- La2PdZn (space group Fm-3m): r²SCAN formation energy -0.52 eV/atom
- NiBaS₂ (space group P4/nmm), (110) surface, spin polarization neglected: PBE surface energy σ 0.39 J m⁻²
- Pd₃Ca (space group Pm3̄m), hydrogen interstitial: r²SCAN binding energy of an extra hydrogen atom to the host lattice 0.58 eV, effective volume of one added hydrogen atom 1.9 Å³, difference in total cell magnetic moment (with minus without one interstitial H atom) 0.00 μB
- Si: the Si(001) surface with 3 Ge and 1 Si added, structure a57764: r²SCAN energy change from the start -0.98 eV